C2SiN4 [Cc] was studied in DFT-PBE (remark: doubtful: the k-points may have missed a band edge, or a crossing of bands), where its electron band mass equals 1.33 m0.

Within hybrid DFT (HSE06), TiSi3O8 [P3m1] is found to have a calculated energy gap of 6.0 eV.